DFT results

Cd4SeTe3 [Pc], neutral Te vacancy (site 2 of 3), 32-atom cell / GW (G0W0 from PBEsol) (remark: doubtful: the step to a band edge, which was taken from another method's bands, may not hold here) / calculated largest E_g near the Fermi energy: 1.359 eV / calculated electronic gap between occupied and empty levels: 1.359 eV
Cr-Mo-Fe compound CrMoFe [Cmmm] / r2SCAN+SOC (remark: doubtful) / net magnetization: 0.62 μB/atom
Ba-Mg-Zn compound BaMg11Zn [C2/m] / MS-B86bl / density of states N(E) averaged over approximately E_F ± 0.4 eV: 0.446 states/eV per atom
potassium copper hydride (KCuH2) [I-42d], neutral vacancy on the copper sublattice (VCu), 32-atom cell, from the pure elements / AM05 (remark: doubtful: it includes the strain energy of another functional's geometry) / E_form: 1.11 eV
Co-In compound CoIn [P6/mmm], (10-10) facet, 10.4 Å film / HSE06 (remark: doubtful: it includes the strain energy of another functional's geometry) / surface energy σ: 1.15 J/m²
cobalt silicide (Co3Si) [Pmmn] / r2SCAN+rVV10 / calculated E_gap: 0.00 eV [lab value: Co3Si (phase not stated): band gap = 0 eV (metallic, no gap)]
ytterbium gold antimonide (YbAuSb), (10-10)-oriented slab, about 8 Å thick, with Pd for the outermost Au / HSE06 (remark: doubtful) / density of states N(E) averaged over approximately E_F ± 0.2 eV: 0.574 states/eV per atom
La4AsTe3(10-10) [R-3m], 5.1 Å film / HSE06 / density of states N(E) averaged over approximately E_F ± 0.2 eV: 0.362 states/eV per atom
Ti4SiC2S(11-20) [P-6m2], 4.6 Å film / HSEsol (remark: doubtful: it includes the strain energy of another functional's geometry) / surface energy σ: 2.60 J/m²
Hf2Nb2CN3 [P2/m], neutral interstitial boron atom (B_i), 32-atom cell, from the pure elements / TM (remark: doubtful: it includes the strain energy of another functional's geometry) / E_form: 2.92 eV
Ga3AlN2As2(010) [Cm], 8.9 Å film / HISS+SOC / calculated E_gap: 1.24 eV
VTe5 [Cmcm] / r2SCAN+D3(BJ) / unit-cell parameter a: 3.905 Å / b: 14.33 Å / length of lattice vector c: 13.48 Å / density: 6.066 g/cm3 / mean distance to the closest neighbouring atom: 2.771 Å / average interlayer distance d: 7.163 Å